amorphous form of Ga2O3, Ga atom (bonded to 4 O; 3.98 Å from the defect) at an O vacancy (charge 0; the missing O was bonded to 3 Ga; nearest metals Ga at 1.6 Å, Ga at 1.8 Å, Ga at 2.1 Å, Ga at 3.1 Å and Ga at 3.3 Å) by DFT (r2SCAN) (remark: not checked against measurements; a learned potential made the glass; with the core hole its sign may differ) -> initial-state Ga 1s binding-energy shift (relative to its element's mean in the defect-free film) 0.11 eV, initial-state Ga 1s binding-energy shift (relative to the same atom without the defect) 0.17 eV
hydroxylated monoclinic ZrO2(-111), with 4.5 bridging OH per nm², surface Zr atom (bonded to 6 O, and to Br of the adsorbate; 1.6 Å below the adsorbate-free surface's top heavy atom) beside intact adsorbed HBr, coverage 0.75 per nm² by PBEsol ΔSCF on r²SCAN+rVV10 geometries (remark: its lab check passed, but had no case like this; its calibration, in a metal, may not carry over; at best metastable, as a reacted form is lower; less sure for a transition metal in a compound) -> core-level Zr 3d5/2 binding energy (from the vacuum level of the adsorbate-free surface, calibrated to one measured line) 185.59 eV
zircon-type HfSiO4, La incorporated on the Hf sublattice neighboring an O-site vacancy, charge +1, atom: O with 2 Si at 1.66 to 1.75 Å and 1 Hf at 2.30 Å, 4.2 Å from the defect by r²SCAN ΔSCF (remark: such values missed their lab check) -> core-level O 1s binding-energy shift (relative to the perfect crystal) 1.63 eV, initial-state part of the O 1s shift (relative to the perfect crystal) 1.43 eV, final-state (screening) part of the O 1s shift (relative to the perfect crystal) 0.20 eV
4H-SiC (space group P6₃mc) with 1.56% of the C atoms replaced by Tl (7.6×10²⁰ cm⁻³), ordered neutral h-site dopants, 4 Si neighbors, undoped-host lattice (r2SCAN), site sym. 3m, w/o SOC by TASK on r²SCAN geometries (remark: not checked against measurements; another form is close in energy, and other methods may prefer it) -> dopant scattering potential for holes (rms matrix element times cell volume, between states 0.59 Å⁻¹ apart and 0.14 eV from the band edge) 110 eV Å³
amorphous SiO2 with 4.1 OH/nm², band of the rock of CH2 bonded to C and N (mixed with the rock of CH3 bonded to C; one mode per cell) at the reacting site after the step O-H* + (O)2Hf(NEtMe)2* → (O)3Hf(NEtMe)* + HNEtMe (earlier: Hf(NEtMe)4 binds at O-H and loses NEtMe as HNEtMe, then the grafted group loses NEtMe as HNEtMe to another O-H), 1.5 nm² surface cell by r²SCAN+rVV10 (remark: one small patch, and a learned potential made the glass; the product may have lower forms) -> share of the named motion in the band 47 %
RhSi [Pnma, orthorhombic], vacancy-mediated Ta diffusion, substitutional on the Rh site, paired with a Rh vacancy, b < a < c setting, chemical potentials limited by the elemental phases or spontaneous vacancy formation, competing compounds neglected by DFT (r2SCAN) (remark: this method missed its lab check; may not be converged with the cell's size; an upper bound; diffusion in real samples may be far faster) -> activation energy of diffusion with equilibrium vacancies (Rh-rich) 5.53 eV, activation energy of diffusion with equilibrium vacancies (Si-rich) 3.84 eV
H-terminated Si(001)-(2×1) under −3.0% biaxial strain, neutral Bi atom on Si's site, cell area 2.22 nm² by HSE06-D3(BJ)//r²SCAN+rVV10 (remark: r2SCAN+rVV10 missed its lab check; a state is metallic, and so sensitive to the k-mesh; its electronic state is in doubt) -> segregation energy from the ninth atomic layer to the second atomic layer (negative if favourable) -0.11 eV, segregation energy from the ninth atomic layer to the third atomic layer (between the dimer rows) (negative if favourable) -0.02 eV, segregation energy from the ninth atomic layer to the third atomic layer (under a dimer row) (negative if favourable) 0.12 eV, segregation energy from the ninth atomic layer to the fourth atomic layer (between the dimer rows) (negative if favourable) -0.11 eV, segregation energy from the ninth atomic layer to the fourth atomic layer (under a dimer row) (negative if favourable) 0.20 eV, segregation energy from the ninth atomic layer to the sixth atomic layer (negative if favourable) 0.01 eV
Sb_Ti in a-Ru50Ti50, average over sites by RPBE on r²SCAN geometries (remark: not checked against measurements; a learned potential made the glass; only 1 site gave a value; sites were chosen for an easy hop of the host's atom) -> binding energy to a neighbouring Ti vacancy (positive if they attract) 0.33 eV, barrier to hop into a neighbouring Ti vacancy 0.65 eV
SiH2(NH2)-H cluster (H-rich nitride or polysilazane model) with its Si-H bond oxidized by HO2⁻ in water, microsolvated by 3 additional H2O, c(etchant) = 1 mol/L, oxidation in multiple steps by ωB97M-V/C-PCM//B3LYP-D4 (remark: this method missed its lab check; the change with temperature is unreliable; probably overstates the barrier, as another protonated group would leave first; probably too high, as this functional overestimates saddles with a long O-O bond) -> log10 of the Eyring rate per bond in s⁻¹ (80 °C, 1 mol/L of etchant) 2.6
InSb (F-43m) with Sc replacing 3.12% of the In atoms (4.5×10²⁰ cm⁻³), periodically arranged neutral impurities, cell dimensions from r2SCAN+rVV10 for the undoped crystal, no spin-orbit interaction by LAK on r²SCAN geometries (remark: not checked against measurements) -> mean energy of the Sc d level in the conduction band (above the valence band edge) 1.53 eV, bottom of the Sc d level in the conduction band (above the valence band edge) 1.35 eV, top of the Sc d level in the conduction band (above the valence band edge) 1.89 eV, filling of the Sc d level in the conduction band 0.0 %, share on Sc of the Sc d level in the conduction band 49 %
bare Ge(100) slab with p(2×2) dimer buckling, surface Ge atom (bonded to 3 Ge, and to Zr of the adsorbate; 0.2 Å below the adsorbate-free surface's top heavy atom; one of 2 alike) beside intact adsorbed Zr(NMe2)4, areal coverage of 0.78 per square nanometer by r²SCAN+rVV10 -> shortest bond length Ge-Ge 2.47 Å, longest bond length Ge-Ge 2.54 Å, bond length Ge-Zr (to the adsorbate) 3.11 Å
In-Ga-Zn oxide (amorphous, 2:3:1 metal atomic ratio), O atom (bonded to 1 In, 2 Ga and 1 Zn; 3.98 Å from the defect) at an O vacancy (charge +2; the missing O was bonded to 4 In; nearest metals In at 2.0 Å, In at 2.3 Å, In at 2.3 Å, In at 2.4 Å and Ga at 3.8 Å) by HSE06 on r²SCAN geometries (remark: such values missed their lab check; a learned potential made the glass; includes a lasting rearrangement of the glass) -> quadrupole coupling C_Q of ¹⁷O 3.41 MHz